DFT results

SnGe2Te3 (P1); DFT-HSE06; calculated energy band gap: 0.47 eV
ScInGaN3 (P3m1), -1.6% biaxial strain parallel to (10-10); SCAN (remark: doubtful); reciprocal of the direction-averaged inverse hole effective mass: 0.661 m₀
PbSe (Cmcm), +1.2% uniaxial strain along [100]; rev-vdW-DF2; calculated E_g (direct): 0.771 eV; vs observed: unstrained PbSe (rocksalt, Fm-3m): smallest direct gap 0.29 eV (300 K, direct)
Li5Mn2Fe5O12 (C2); PBE+U; E_form: -1.92 eV/atom